Computed values

Within PBEsol ΔSCF on r2SCAN geometries, a Ti atom (bonded to 1 O at 2.05 Å and 5 N at 2.08 to 2.15 Å; bonded to the added O; 4.2 Å into the electrode from the electrode's other outer plane) at interstitial O (2.4 Å into the electrode from the electrode's outer plane) in a stack of monoclinic ZrO2(010) between TiN(001) electrodes with 5.5 more O per nm² (remark: atoms' shifts narrowly missed their lab check; one small model of the interface; includes a wider rearrangement of the stack; atoms move off their sites) is found to have a core-level Ti 2p binding-energy shift (relative to the same atom without the defect) of 0.09 eV, an initial-state part of the Ti 2p shift (relative to the same atom without the defect) of 0.11 eV and a final-state (screening) part of the Ti 2p shift (relative to the same atom without the defect) of -0.02 eV.